Calculated properties

With r²SCAN+rVV10, we obtain for a surface Ta atom (bonded to 10 Ta, and to 2 O of the adsorbate; 0.1 Å above the adsorbate-free surface's top heavy atom) beside reacted H2O2 (split into 2 × OH (on Ta)) on adsorbate-free Ta(110) (coverage 0.81 per nm²) (remark: other products may be lower) a shortest Ta–Ta bond of 2.81 angstrom, a longest Ta–Ta bond length of 3.33 angstrom, a d_min(Ta_surf–O_ads) of 2.22 angstrom and a maximum bond length r_max(Ta–O_ads) of 2.25 angstrom.